Lithium on the beryllium site in alpha-beryllium chloride (Δμ at the growth limit of lowest defect ΔH$_{f}$) was studied in r2SCAN+rVV10 with HSE06 band edges (remark: further charges may be stable), where its formation energy with Fermi level at valence band top (charge 0) equals 1.44 eV and its formation energy with Fermi level at valence band top (charge -1) equals 4.11 eV.

Within HSE06, lithium on the strontium site in ordered Ba$_{1.5}$Sr$_{1.5}$SbN (space group #194) (remark: further charges may be stable) is found to have a transition level above valence band (+2/-1) of 0.11 eV and a transition level below conduction band (+2/-1) of 1.23 eV.

a dibarium silicide(101) slab (space group #62) (Ba termination above Si, from the bulk band edges) was studied in HSE06, where its electron affinity equals 2.0 eV.

A neutral oxygen vacancy in La$_{4}$MnOSe$_{6}$ (space group #186) (O-rich regime) was studied in r2SCAN, where its formation energy equals 6.8 eV.

Within r2SCAN+rVV10 with HSE06 band edges, a tin vacancy in BaSnS$_{3}$ (space group #62) is found to have a transition level above valence band (+2/0) of 0.86 eV, a transition level below conduction band (+2/0) of 0.82 eV, a transition level above valence band (0/-2) of 1.49 eV and a transition level below conduction band (0/-2) of 0.20 eV.

Within r2SCAN, an AlVMoO$_{7}$(100) slab (space group #62) (O termination above MoO$_{2}$) is found to have a filled surface states above valence top of 0.53 eV and a tensile surface stress averaged over directions of 0.2 N/m.

Within r2SCAN+rVV10 with HSE06 band edges, an arsenic vacancy in ordered Ca$_{3}$BiAs$_{0.5}$P$_{0.5}$ (space group #14) is found to have a transition level above valence band (+2/+1) of 0.68 eV, a transition level below conduction band (+2/+1) of 0.69 eV, a transition level above valence band (+1/0) of 1.36 eV and a transition level below conduction band (+1/0) of 0.01 eV.

Tellurium on the antimony site in MgSb$_{2}$O$_{4}$ (space group #135) was studied in DD-RSH-CAM (remark: further charges may be stable), where its transition level above valence band (+1/-1) equals 3.36 eV, its transition level below conduction band (+1/-1) equals 0.90 eV, its transition level above valence band (-1/-3) equals 4.06 eV and its transition level below conduction band (-1/-3) equals 0.20 eV.